Calculated properties

crystal & space group & method & density of electronic states g(E) within roughly 0.4 eV on either side of the Fermi level [states/eV per atom] & near-E$_{F}$ spin polarization [%] & largest local spin magnetic moment μ$_{spin}$ [μ_B] & excess enthalpy over a mechanical mixture of I4/mmm Ir$_{3}$Co$_{4}$ and I4/mmm Fe$_{3}$Co$_{4}$ [meV atom⁻¹] \\
\hline
Fe$_{3}$Ir$_{3}$Co$_{8}$ & #65 & PBEsol & 1.300 & -19.61 & 2.550 & -29.36 \\